Calculations on H<sub>2</sub>O* → OH* + H* on Mo(110) already carrying 2.7 × 10¹⁴ CH<sub>2</sub>CHCH<sub>2</sub>/cm² (1.12 nm² surface supercell) with rev-vdW-DF2 yield a O-H distance in the transition state (breaking bond) of 1.30 Å, a magnitude of the transition state's imaginary frequency (rigid slab) of 1276 cm-1, a net Bader charge on the adsorbate in the transition state of -0.49 e and a zero-point correction to the forward barrier of -0.16 eV.
Calculations on the reaction H2O* → OH* + H* on Ru(0001) precovered with 1.3 PhEt per nm² (1.59 nm² cell, PhEt: ethylbenzene) with rev-vdW-DF2 yield a O-H distance in the transition state (breaking bond) of 1.42 Å, a magnitude of the transition state's imaginary frequency (rigid slab) of 1147 cm-1, a net Bader charge on the adsorbate in the transition state of -0.40 e and a zero-point correction to the forward barrier of -0.20 eV.
With rev-vdW-DF2, we obtain for acac* + H<sub>2</sub>O* → Hacac* + OH* on Rh(211) (Hacac: acetylacetone (enol), acac: acetylacetonate) a O-H distance in the transition state (breaking bond) of 1.29 Å, a O-H distance in the transition state (forming bond) of 1.15 Å, a magnitude of the transition state's imaginary frequency (rigid slab) of 407 cm-1, a net Bader charge on the adsorbate in the transition state of -0.50 e and a zero-point correction to the forward barrier of -0.06 eV.